With r2SCAN meta-GGA, we obtain for GaAl$_{3}$PN$_{3}$ (space group #6) a K$_{0}$ of 161 GPa.
With DFT (PBEsol), we obtain for Sc$_{2}$In$_{2}$YN$_{5}$ (space group #166) (remark: without LO-TO splitting) a maximum zone-center phonon frequency (no LO-TO splitting) of 608 1/cm.